DFT results

r²SCAN gives Sn on Hf's site next to interstitial H in monoclinic HfO2 (space group P21/c) (charge -1) (remark: such values missed their lab check, which had only other elements; the frozen core may make Hf's shifts 10 to 20% too large) an initial-state ΔBE(Hf 4f) vs. defect-free crystal (single atom at r = 2.0 Å from defect center) of -0.31 eV, an initial-state ΔBE(Hf 4f) vs. defect-free crystal (single atom at r = 2.1 Å from defect center) of -0.23 eV, an initial-state ΔBE(Hf 4f) vs. defect-free crystal (single atom at r = 3.8 Å from defect center) of -0.31 eV and an initial-state ΔBE(Hf 4f) vs. defect-free crystal (single atom at r = 4.2 Å from defect center) of -0.46 eV.